{"formula": "reactant complex of the gas-phase protolysis Sc(acac)3 + HCl → Sc(acac)2Cl + Hacac", "case": "singlet; Hacac: acetylacetone (enol), acac: acetylacetonate", "xc": "ωB97X-D3(BJ)", "Sc–O distance (bond broken in the reaction) [angstrom]": 2.09, "Mayer bond order of the reaction's scissile Sc–O bond": 0.80, "H–Cl distance (bond broken in the reaction) [angstrom]": 1.31, "Mayer bond order of the reaction's scissile H–Cl bond": 0.90, "Sc-Cl internuclear distance for the bond formed in going from reactants to products [angstrom]": 4.38, "Sc-Cl MBO (bond formed on reaction)": 0.03}